Calculated properties

C28H14Cl2N4 (P-1) by rev-vdW-DF2 → theoretical band gap Eg 0.15 eV
BaSr4Ca4 (I4/mmm) by SevenNet-l3i5 (machine-learned potential) → mean atomic volume 49.8 Å³ per atom
C8H16N2O8S2 (P-1), -1.5% axial strain in the [001] direction by HISS → theoretical direct band gap 5.433 eV
TaW2S4Se2 (P3m1), +2.25% biaxial strain parallel to (0001) by HSE06+D3(BJ) → theoretical band gap Eg 0.00 eV
MgY2Pd3 (P4/mmm) by OFR2 → mean atomic volume 19.2 Å³ per atom
VTaMnGe (F-43m) by SCAN (remark: doubtful: a missing or small moment may come from starting with too little spin, or none) → density of states within about 0.2 eV of the Fermi energy 1.183 states/eV per atom, ⟨vF⟩ 2.555 10⁵ m/s
MnGaSn (I4/mmm), opposite spins on successive (100) layers by PBEsol → magnetic moment per atom 0.00 μB/atom
BaSrRhGe (R3m), -3% biaxial strain parallel to (0001) by SCAN (remark: doubtful) → ⟨vF⟩ 2.755 10⁵ m/s
HfMnIr (Imma) by PBEsol → ρ 15.51 g/cm3, average nearest-neighbor distance ⟨dNN⟩ 2.607 Å, unit cell dimension a 4.820 Å, unit cell dimension b 5.291 Å, length of lattice vector c 7.150 Å, average distance from the Hf site to its 16 nearest neighbors 2.999 Å
In2GaAlSb4 (Amm2), +1% biaxial strain in the (001) plane by PBEsol → lowest Γ-point phonon frequency excluding acoustic modes (imaginary reported as negative) 33.49 cm^-1
Ga2SnTe (I-42d) by r2SCAN → unit cell dimension a 6.193 Å, length of lattice vector c 12.49 Å, ρ 5.349 g/cm3, average nearest-neighbor distance ⟨dNN⟩ 2.658 Å, shortest Te–neighbor distance in the first coordination shell 2.757 Å, maximum first-shell bond length around tellurium 2.757 Å
CuFeBr2I2 (P1), +2% biaxial strain parallel to (001) by HSE06 (remark: doubtful) → electron band mass 7.75 m_e